DFT results

At the r2SCAN meta-GGA level, Sr2VCl6 (space group P321) (remark: the magnetic order is undecided) shows a magnetization M of 0.1 μB/atom.

At the r2SCAN meta-GGA level, titanium tin carbide MAX phase shows an E_f of -0.8 eV atom⁻¹.